Computed values

* Te-I, (0001) facet, thickness t = 7.9 Å: SevenNet-l3i5 (machine-learned potential) surface energy 0.19 J/m²
* Co-Cu compound Co3Cu4 [Imm2], (110) facet, thickness t = 10.1 Å: PET-OMat-S (machine-learned potential) surface energy 1.68 J/m²
* V-Pt-Pd compound VPt4Pd2 [C2/m], (110) facet, thickness t = 10.5 Å: PET-MAD-S 1.6 (machine-learned potential) surface energy 1.99 J/m²
* Cu2HgGeSSe3 [Cm], (010) facet, thickness t = 16.1 Å: DFT-LDA (remark: doubtful: it includes the strain energy of another functional's geometry) surface energy 0.66 J/m²
* YWN3 (yttrium tungsten nitride) [Pmc2_1], (010) facet, thickness t = 17.7 Å: DFT-LDA (remark: doubtful: it includes the strain energy of another functional's geometry) surface energy 1.26 J/m²
* CaIrO3 [Pnma], (001) surface, 7.9 Å film: SevenNet-l3i5 (machine-learned potential) surface energy 1.10 J/m²
* Ca2MgWN4 (calcium magnesium tungsten nitride) [Pmn2_1], (010) facet, thickness t = 12.8 Å: r²SCAN surface energy 0.97 J/m²
* Ba-Y-In compound BaY4In5 [P4/mmm], (110) facet, thickness t = 10.7 Å: HSE (remark: doubtful: it includes the strain energy of another functional's geometry) surface energy 0.78 J/m²
* Zn3S2Te [Imm2], (100) surface, 9.9 Å film: r2SCAN+SOC surface energy 0.38 J/m²
* RbAg2Cl3 (rubidium silver chloride) [Immm], (100) facet, thickness t = 8.5 Å: HSE surface energy 0.21 J/m²
* Rb4IrO4 (rubidium iridium oxide) [I4/m], (100) facet, thickness t = 12.2 Å: r2SCAN+D3(BJ)-ATM (remark: not the ground state; doubtful: it includes the strain energy of another functional's geometry) surface energy 0.61 J/m²
* WSb2S [C2/m], (010) surface, 4.8 Å film: MACE-MPA-0 (machine-learned potential) surface energy 0.57 J/m²
* CaScB4 (calcium scandium boride) [P6/mmm], (11-20) facet, thickness t = 7.9 Å: GGA-PBEsol surface energy 2.33 J/m²
* Mg2IrSi2 (magnesium iridium silicide) [P4/mbm], (100) facet, thickness t = 12.4 Å: HSE12s+SOC (remark: doubtful: it includes the strain energy of another functional's geometry) surface energy 1.82 J/m²
* Cd2HgSSe2 [I-4m2], (100) surface, 6.4 Å film: PET-MAD-S 1.6 (machine-learned potential) surface energy 0.37 J/m²
* Ta4WC5 (tantalum tungsten carbide) [I4/mmm], (001) facet, thickness t = 11.0 Å: MACE-MPA-0 (machine-learned potential) surface energy 1.97 J/m²
* Pt-Bi compound PtBi2 [Pnnm], (100) facet, thickness t = 11.2 Å: r²SCAN surface energy 1.00 J/m²
* Ca3N2 [P-3m1], (10-11) surface, 8.9 Å film: SevenNet-l3i5+D3(BJ) (machine-learned potential) surface energy 0.86 J/m²
* VW2GeSi5 [Fmm2], (010) facet, thickness t = 6.8 Å: GGA-PBEsol surface energy 2.56 J/m²
* KLiS (potassium lithium sulfide) [P4/nmm], (100) facet, thickness t = 17.1 Å: PET-OMAD-S (machine-learned potential) surface energy 0.47 J/m²
* Ca-Y-Rh-Sn compound CaYRh4Sn2 [P-6m2], (11-20) facet, thickness t = 6.7 Å: HSE (remark: doubtful: it includes the strain energy of another functional's geometry) surface energy 1.32 J/m²
* Mn-Pt-Ni compound MnPt2Ni9 [P-3m1], (0001) facet, thickness t = 12.4 Å: GGA-PBEsol surface energy 1.97 J/m²
* Y-Co-Ga compound Y2Co2Ga [Cmmm], (100) facet, thickness t = 5.6 Å: r²SCAN (remark: doubtful) surface energy 1.46 J/m²
* Y6In2C (yttrium indium carbide) [Fm-3m], (111) facet, thickness t = 11.2 Å: r²SCAN surface energy 1.03 J/m²